DFT results

N–O bond cleavage in adsorbed NO on Ru(10-15), leaving N* and O*; rev-vdW-DF2 (remark: this method missed its lab check); energy barrier for the surface reaction from the adsorbed initial state: 0.03 eV
amorphous HfO2 on amorphous Al2O3, Hf atom (bonded to 6 O at 1.92 to 2.23 Å; 3.0 Å from the defect's centre; 5.9 Å into the amorphous HfO2 from the interface) at interstitial H (charge +1; 4.7 Å into the amorphous HfO2 from the interface) in a stack; PBEsol ΔSCF on HSE06 geometries (remark: atoms' shifts narrowly missed their lab check; one small model of the interface; the frozen core made Hf's shifts 21% too large in test molecules); Hf 4f binding energy shift with respect to the same atom without the defect: 0.14 eV; Hf 4f core-level shift in the initial-state approximation, with respect to the same atom in the absence of the defect: 0.13 eV; Hf 4f chemical shift due to final-state effects, relative to the same atom in the defect-free system: 0.01 eV
F-substituted RhAl(110) (one Al replaced in the terminating Al/Rh plane), F displaced from the lattice site after relaxation; rev-vdW-DF2 (remark: metastable, as the impurity lies over 1 eV lower away from the site); height h of F above the top atoms of the bare surface: 1.26 Å; F off-centering distance: 1.84 Å; F–Rh NN distance: 2.18 Å; QTAIM charge of F: -0.65 e; maximum atomic displacement d_max in the host: 0.16 Å
SiH3Cl adsorbed on bare Ge(100), with buckled dimers (p(2×2)), coverage 0.78 per nm², intact; r²SCAN+rVV10 (remark: at best metastable, as a reacted form is lower in r2SCAN+rVV10); deformation energy of the substrate: 0.02 eV; molecular deformation energy on adsorption: 0.02 eV; adsorbate-slab interaction energy, excluding deformation energies: -0.49 eV; nonlocal dispersion component of E_ads: -0.22 eV; ZPE change on adsorption: 0.02 eV; highest adsorbate harmonic frequency: 2274 cm-1
NH3 on NH-precovered Mo(110) (7.1 NH/nm²), 1.12 nm² of surface per periodic cell; r²SCAN+rVV10//rev-vdW-DF2 (remark: the same calculation in rev-vdW-DF2 missed its lab check on clean surfaces; the layer rearranges into a lower form than its reference; the search may have missed a lower arrangement of the layer); ΔE_ads (negative for stable adsorption): -0.79 eV; change in E_ads with respect to the pristine surface (positive = less strongly bound): 0.42 eV
pair of neutral P and In atoms in vacuum, energetically lowest electronic state obtained; scalar-relativistic r²SCAN; energy of the second-lowest electron configuration found relative to the lowest at r = 0.3 Å: 0.81 eV; energy of the second-lowest electron configuration found relative to the lowest at r = 0.4 Å: 0.80 eV; energy of the second-lowest electron configuration found relative to the lowest at r = 0.45 Å: 0.87 eV; energy of the second-lowest electron configuration found relative to the lowest at r = 0.5 Å: 0.96 eV; energy of the second-lowest electron configuration found relative to the lowest at r = 0.6 Å: 0.64 eV; energy of the second-lowest electron configuration found relative to the lowest at r = 1.8 Å: 0.51 eV
breaking of the H–Si bond of surface-bound SiH, giving H* and Si*, on Rh(211) predosed to 20.6 Si per nm², 1.07 nm² of surface per periodic cell; harmonic transition-state theory on rev-vdW-DF2 (remark: this method missed its lab check on clean surfaces' barriers; the surface itself rearranges; the layer rearranges into a lower form than its reference; an adsorbed state may be short-lived; the layer has a lower arrangement that the search missed; the barrier may be too high, as the path starts above the reactants' lowest state; counts from the reactant's rearranged layer; the top may be too high, as its layer is in a higher form than the reactant's; a lower path, on which other bonds change too, may exist); log10 of the reverse rate coefficient in s⁻¹ per surface site at 300 °C, for unit coverages of the reacting species: 3.8
gas-phase reaction [V(OMe)4]2 → 2 V(OMe)4; a collision-limit estimate on ωB97M-V//PBE0-D3(BJ) (remark: not checked against measurements; a ground state's spin is unsure); log10(k∞,max/s⁻¹) at 200 °C: 9.4; log10(k∞,max/s⁻¹) at 300 °C: 11.3; log10(k∞,max/s⁻¹) at 400 °C: 12.5
bare Si(100), with buckled dimers (p(2×2)), N atom (in C4H13N2Si; bonded to 2 C and Si) of reacted SiH(NMe2)3 (split into C4H13N2Si (on Si) and C2H6N (on Si)), coverage 0.85 per nm²; r²SCAN ΔSCF on r²SCAN+rVV10 geometries (remark: not checked against measurements; other products may be lower); N 1s core-level shift relative to N bonded to 2 C and Si in gas-phase SiH(NMe2)3: 0.49 eV; N 1s core-level shift in the initial-state approximation, referenced to N bonded to 2 C and Si in gaseous HSi(NMe2)3: 2.09 eV; final-state (screening) part of the N 1s shift (relative to N bonded to 2 C and Si in gaseous SiH(NMe2)3): -1.60 eV
LiPd2Tl intermetallic [I4/mmm, No. 139], after r2SCAN structural relaxation; LAK; ⟨vF⟩: 10.8 ×10⁵ m/s
an isolated pair of neutral Al and Cu atoms, lowest electronic state found; scalar-relativistic r²SCAN; energy of the second-lowest electron configuration found relative to the lowest at r = 1.1 Å: 0.34 eV; energy of the second-lowest electron configuration found relative to the lowest at r = 1.2 Å: 0.64 eV; energy of the second-lowest electron configuration found relative to the lowest at r = 1.3 Å: 0.35 eV; energy of the second-lowest electron configuration found relative to the lowest at r = 1.4 Å: 0.11 eV; energy of the second-lowest electron configuration found relative to the lowest at r = 1.5 Å: 0.10 eV; energy of the second-lowest electron configuration found relative to the lowest at r = 1.6 Å: 0.29 eV
the gas-phase dissociation Te(SH)2⁺ → Te(SH)⁺ + SH; ωB97M-V//ωB97X-D3(BJ) (remark: not checked against measurements; a ground state's spin is unsure); fragmentation energy at 0 K: 2.37 eV
gaseous Si(NH2)(OMe)3; PBE0-D3(BJ); dipole moment of the molecule, μ: 1.12 D; E_HOMO: -7.48 eV; computed ΔE_HOMO-LUMO: 7.23 eV; zero-point energy (ZPE): 407.3 kJ mol⁻¹; standard molar entropy at 298 K: 459 J/(mol K); harmonic ν̃ of the most intense IR band: 1151 cm-1
O-O dimer formed by self-trapped holes (peroxide, defect charge +2) in a-Ga2O3, sites at the valence band top, averaged; HISS (remark: a learned potential made the glass; not checked against measurements, and a related check on crystals missed); transition level (2+/0) below Ec: 2.89 eV; transition level (2+/0) above Ev: 1.70 eV
CH2CCHCCH/PtSi(011), Si-terminated, axes b < a < c; rev-vdW-DF2; ZPE change on adsorption: 0.1 eV; adsorbate net charge from Bader charge analysis: -1.27 e; ΔΦ_ads at an area of 1.58 nm² per adsorbate: -0.33 eV; largest harmonic frequency of the adsorbed species: 3102 cm-1
gaseous Hf(SH)2, name: bis(sulfanyl)hafnium; r²SCAN-D4//ωB97X-D3(BJ); E(triplet) − E(singlet): 0.17 eV